potassium manganese trichloride in P2$_1$/m, No. 11 by r2SCAN (remark: not the ground state) => net magnetic moment 1.00 μB per atom
Ca$_6$AuZn$_5$ in C2/m, No. 12, Mg on the Zn site (next to 8 Ca), 1 in 15 by vdW-DF-cx => density of states within about 0.4 eV of the Fermi level 0.628 states/eV per atom
In$_2$Al$_4$AsSb$_5$ in P1, No. 1, neutral Sb on the In site (next to 1 As and 3 Sb), 24-atom cell by r2SCAN0 => calculated widest gap near the Fermi level 0.946 eV, calculated gap between filled and empty levels 0.946 eV
Sc$_2$Ni$_2$GaSi in C2/m, No. 12 by HSE06 => density of states within about 0.4 eV of the Fermi level 0.496 states/eV per atom, energy of mixing from ScNiGa and ScNiSi in the Imma structure 9.432 meV/atom